Simulation summary

Task: estimate the HSE06+D3(BJ) result for selenium incorporated on the sulfur sublattice (Se_S) (site 3 of 4) in SnWS4 [P-3m1, No. 164] (site fraction 1/24).
Answer: computed widest gap near the Fermi level 0.357 eV and computed gap between filled and empty levels 0.357 eV

Q: What does r²SCAN give for lutetium incorporated on the scandium sublattice (Lu_Sc) in discandium carbide (Sc2C) [P-3m1, No. 164] (site fraction 1/18)?
A: The lattice constant a is 3.331 Å, the lattice constant c is 5.679 Å, the mean distance from the doped site to its 3 nearest neighbours is 2.367 Å and the change in volume per atom is 0.840 %.